Simulation summary

| crystal | symmetry | system | theory | remark | result | experiment |
|---|---|---|---|---|---|---|
| trigonal Bi4Sb2Se3Te6 | #156 | neutral vacant bismuth site (site 2 of 4), 45-atom cell | LDA | doubtful: the moment doesn't fit the electron count, so bands are partly filled on this k-mesh | total magnetic moment per cell 0.778 Bohr magnetons; maximum site-projected spin moment 0.196 Bohr magnetons | - |
| cubic BaCa3Pd | #221 | nickel-for-palladium substitution, 1 in 8 | r2SCAN | - | electronic density of states near the Fermi level (within about 0.4 eV) 0.848 states/eV per atom | - |
| tetragonal CdSe | #136 | (001)-oriented surface, 6.5 Å film | PBEsol | - | electron affinity 4.14 eV | CdSe (wurtzite, P63mc): electron affinity = 4.95 eV (300 K) |
| tetragonal Hf4MnRh3 | #123 | (110)-oriented surface, 6.8 Å film | HISS | doubtful | work function 4.12 eV | - |